- Mg2Zn3Se4Te [R3m], (11-20) surface, 6.2 Å film: HSEsol+SOC theoretical smallest direct gap 2.865 eV
- orthorhombic CaMn2NAs [Cmcm]: GGA-PBEsol largest local magnetic moment (spin contribution) 1.746 Bohr magnetons
- ilmenite-type ZnGeO3 [R-3], substitutional Cr on the Zn site (CrZn), 1 of 8 replaced: HSE (remark: doubtful) theoretical width of the largest electronic gap close to EF 1.877 eV
- Y6GaAs2 [P-62m]: GGA-PBEsol volume per atom 24 Å³/atom
- ilmenite-type MgSnO3 [R-3]: vdW-DF-C09 theoretical energy band gap 2.3 eV [expt.: MgSnO3 (phase not stated): optical gap 3.38 eV (film, direct allowed, spray-deposited from 1:1 Mg:Sn solution, annealed at 500 C, Tauc plot)]
- Ba2Sr2Pd [P4/mmm], neutral Pd vacancy, 30-atom cell: GGA-PBEsol average DOS within approximately ±0.4 eV of the Fermi level 0.928 states/eV per atom
- orthorhombic VPt5Ni6 [Immm], neutral vanadium-on-Pt antisite defect (site 2 of 3), calculated in a cell of 36 atoms: r²SCAN average DOS within approximately ±0.4 eV of the Fermi level 1.188 states/eV per atom
- LaRu2AlO6 [Pmn21], (110) surface, 8.9 Å film: SG4 (remark: doubtful: it includes the strain energy of another functional's geometry) surface energy γ 1.2 J/m²